Computed values

crystal  symmetry  case  method  remark  result  experimental value
ordered MoTe1.5Se0.5  P3m1  -  r2SCAN+rVV10  -  magnetic moment 0.0 μB per atom  -
KSr3TaO6 (potassium strontium tantalum oxide)  R-3c  -  r2SCAN  -  atomic volume 15 Å³/atom  -
Cd4GeI4  I-4  -  r2SCAN+rVV10  -  magnetic moment 0.0 μB per atom  -
W2ReOs4BeB2  P4/mbm  -  r2SCAN  metallic, and in good metals electrons carry most of the heat  mean sound velocity (Debye average) 3.53 km s⁻¹; maximum sound velocity over all directions 5.81 km s⁻¹; minimum acoustic velocity v_min over all propagation directions 2.79 km s⁻¹; longitudinal acoustic impedance of the polycrystalline aggregate 105.1 MRayl; Cahill minimum thermal conductivity κ_min at 300 K 1.10 W/m-K  -
Co2(CN2)3  R-3c  compare: elements  LDA  -  calculated LDA band gap 0.86 eV  -
Rb2CaBiI (rubidium calcium bismuth iodide)  P4/nmm  -  DD-RSH-CAM with spin-orbit coupling  -  calculated electronic band gap 2.1 eV  -
ZrO(ClO2)2  C2  -  r2SCAN  -  formation enthalpy -1.1 eV atom⁻¹  -
LuRh intermetallic  Pm-3m  -  r2SCAN+rVV10  -  spectrally averaged (700–1350 nm) volume-normalised absorption of a small nanosphere in water 5.5 μm² per μm³; spectrally averaged (400–700 nm) volume-normalised absorption of a small nanosphere in water 27.3 μm² per μm³  -
Tl2PbSiTe4  I-42m  -  r2SCAN+rVV10  -  calculated electronic band gap 0.8 eV  -
Y2ScTc intermetallic  Pnma  -  PBEsol, quasi-harmonic to first order  -  average linear thermal expansion coefficient at 300 K (PBEsol) 8.7 ppm/°C; PBEsol mean coefficient of linear thermal expansion (CLTE) between 300 and 1000 K 9.2 ppm/°C; average Grüneisen parameter at 300 K (PBEsol) 1.00; thermal pressure coefficient αK_T at 300 K (PBEsol) 1.67 MPa/K  -
Li2PdH2 (lithium palladium hydride)  I4/mmm  -  r2SCAN  -  volumetric mass density 4.15 g cm⁻³; energy above the convex hull of competing phases -37 meV/atom; cohesive energy Ec 2.85 eV atom⁻¹; density of states at the Fermi energy 0.07 per eV per atom  -
Ba2TaN3 (barium tantalum nitride)  C2/c  -  r2SCAN  -  effective hole mass mh* along the direction of largest mass 5.86 m0; energy separation to the next band at the valence band maximum 0.06 eV; minimum direct CB1–CB2 splitting near the CBM 0.13 eV; minimum energy spacing between the highest and second-highest valence bands near the band edge 0.00 eV; energy of the lowest opposite-spin conduction state above the conduction band minimum 0.00 eV; absolute VBM offset between spin channels 0.00 eV  -
Lu3H2Br4  P-3m1  -  r2SCAN+rVV10, for the best-conducting or the mean polarisation  -  lowest plasmon energy ħω_p (highest-conductivity or averaged polarization) 3.54 eV  -
TiCo2Zn  Fm-3m  -  r2SCAN  -  magnetic moment 0.0 μB per atom  -
Cs2ZnTiSe4 (cesium zinc titanium selenide)  C222  -  r2SCAN+rVV10  -  volumetric mass density 4.84 g cm⁻³; cohesive energy Ec 3.64 eV atom⁻¹  -
Zn4O(BO3)2  P1  -  r2SCAN  -  atomic volume 11 Å³/atom  -
LuMgPb intermetallic  I4/mmm  -  r2SCAN+rVV10  -  magnetic moment 0.0 μB per atom  -
Hg2As3Br  C2/c  -  G0W0@r2SCAN (with r2SCAN's spin-orbit coupling added)  -  smallest vertical gap minus band gap by single-shot GW including spin-orbit effects 0.31 eV  -
BaIrP (barium iridium phosphide)  P2_13  -  r2SCAN  -  formation enthalpy -1.1 eV atom⁻¹  -
Sc5Si3 (scandium silicide)  P6_3/mcm  -  r2SCAN, from the Fermi surface  -  average unscreened plasma frequency 1.79 eV  -
Tl4PbO3 (thallium lead oxide)  R-3m  -  optB86b-vdW  -  magnetic moment 0.0 μB per atom  -
AlAsO4  I4_1md  -  r2SCAN  -  volumetric mass density 5.12 g cm⁻³; energy above the convex hull of competing phases 22 meV/atom; cohesive energy Ec 5.12 eV atom⁻¹  AlAsO4 (P3121): density 3.25 g/cm³
YTe2 (yttrium telluride)  P4/nmm  -  r2SCAN  -  planar-surface αs 53 %; −ε′/ε″ (633 nm) 0.00; reflectivity R(λ = 633 nm) 28 %  -
YPt2Sn  P63/mmc  -  r2SCAN  -  formation enthalpy -1.1 eV atom⁻¹  -